Calculated properties

1. Br in place of one Co atom 4.1 Å below the Al/Co-terminated CoAl(110) surface: RPBE on rescaled rev-vdW-DF2 geometries (remark: the same calculation in rev-vdW-DF2 missed its lab check on pure metals) substitution energy with Br referenced to HBr(g) − ½ H2(g) and Co to ferromagnetic bulk Co 5.96 eV
2. a-InGaZnO (In:Ga:Zn = 4:2:3), H atom (neighbours Zn at 1.70 Å (which has 3 O), In at 1.98 Å (5 O), In at 2.28 Å (3 O); nearest O at 2.34 and 2.53 Å) at an O vacancy holding one H (charge -1; as H on metal; the missing O was bonded to 2 In and 1 Zn; nearest metals In at 1.7 Å, In at 2.1 Å, Zn at 2.1 Å, In at 3.4 Å and In at 3.5 Å): HSE06 on r2SCAN geometries (remark: such values missed their lab check, which had only other elements; a learned potential made the glass; metals trap two of the electrons, and in HSE06 such forms are almost never as stable as charge +1) ²H QCC (C_Q) 0.048 MHz, EFG tensor asymmetry 0.75